When Eu3P3N7 (P2/c) is calculated with r2SCAN shifted to the HSE06 gap, the index of refraction for b-polarized light (589 nm) is 2.45, the index of refraction at 589 nm almost perpendicular to the ab-plane is 2.51 and the refractive index at 589 nm in a direction 7° from the a axis is 2.62. We ran r2SCAN shifted to the HSE06 gap with spin–orbit coupling on Bi2Sr4O (I4mm, No. 107) and found that its ordinary index no at 589 nm (E ⊥ c) is 3.25 and its c-axis refractive index at 589 nm is 3.49. When Be2MnPuH8 (P-31m, No. 162) is calculated with r2SCAN shifted to the HSE06 gap, the ordinary index no at 589 nm (E ⊥ c) is 2.60 and the c-axis refractive index at 589 nm is 2.44. We ran r2SCAN shifted to the HSE06 gap on Ba7Sn(BO3)6 (R-3) and found that its ordinary index no at 589 nm (E ⊥ c) is 1.76 and its c-axis refractive index at 589 nm is 1.75.